Computed values

Q: What does r2SCAN+rVV10 give for EtOH adsorbed on α-quartz SiO2(10-10) with 7.6 vicinal silanols per nm² (non-dissociative adsorption, θ = 0.76 nm⁻²)?
A: The shortest O-H···O hydrogen bond length, from surface H to acceptor O is 1.51 Å, the largest change in O–H bond distance upon adsorption is 0.017 Å and the largest change in C–O bond distance upon adsorption is 0.013 Å.

Task: estimate the r2SCAN+rVV10 result for hexafluoroacetylacetone (enol) adsorbed on GaN(0001), with OH on three in four of the top Ga atoms and H2O on the rest (non-dissociative adsorption, θ = 0.95 nm⁻²) (remark: the slab has an unscreened polarization field; the surface is metastable, as it has a lower form; at best metastable, as a reacted form is lower in r2SCAN+rVV10).
Answer: shortest H···acceptor distance in an O-H···O hydrogen bond from the adsorbate 1.38 Å, largest change in O–H bond distance upon adsorption 0.063 Å, largest change in C–O bond distance upon adsorption -0.014 Å and largest change in carbon-carbon bond length on adsorption 0.010 Å

Task: estimate the r2SCAN+rVV10 result for aniline adsorbed on zinc-blende ZnS(110), with one H2S for each top Zn, a third of them split into SH and H (coverage 0.82 per nm², intact) (remark: at best metastable, as a reacted form is lower in r2SCAN+rVV10).
Answer: shortest donor-H-to-acceptor distance in N-H···S hydrogen bonds from the adsorbate 2.66 Å and largest change in C–N bond distance upon adsorption -0.012 Å

Q: What does r2SCAN+rVV10 give for HBr on AlN(101̄0) with each top-layer Al capped by one F and each top-layer N by one H (non-dissociative adsorption, θ = 1.08 nm⁻²)?
A: The d_min(H···Br) for N-H···Br hydrogen bonds donated by the surface is 2.75 Å and the largest change in Br–H bond distance upon adsorption is 0.008 Å.